Calculated properties

formula, space group, functional, remark, calculated reach of empty surface states into the gap [eV], calculated reach of filled surface states into the gap [eV], calculated part of the gap that surface states fill [eV]
BeSi4O9, C2, a search for surface states (r²SCAN), -, 0.43, 0.00, 0.43
ScAl7N8, Cm, a search for surface states (r²SCAN), -, 1.57, 0.77, 2.34
MgO, Fm-3m, a search for surface states (r²SCAN), -, 1.34, 0.00, 1.34
SrGe4O9, P321, a search for surface states (r²SCAN), a learned potential puts a cut that couldn't be used 0.25 J/m² lower, 0.02, 1.15, 1.17
Ba2Ge3SiO10, Pc, a search for surface states (r²SCAN), -, 0.07, 0.13, 0.20
GaAlAs2, Pna21, a search for surface states (r²SCAN), may differ on a face or cut of like energy, 0.16, 0.00, 0.16
SrCa2Pb4S7, I4/mmm, a search for surface states (r²SCAN+rVV10), -, 0.00, 0.01, 0.01
AgMgInSe3, Cm, a search for surface states (r²SCAN+rVV10), may differ on a face or cut of like energy, 0.00, 0.00, 0.00
SrMg2As2, P63/mmc, a search for surface states (r²SCAN), may differ on a face or cut of like energy, 0.03, 0.00, 0.03
Mg3Be8Al6Ge2N16, P-3m1, a search for surface states (r²SCAN), -, 0.00, 0.00, 0.00
Ga2GeO5, Pnnm, a search for surface states (r²SCAN), -, 0.00, 1.49, 1.49
CdZn4Te5, P3m1, a search for surface states (r²SCAN+rVV10), may differ on a face or cut of like energy, 0.00, 0.00, 0.00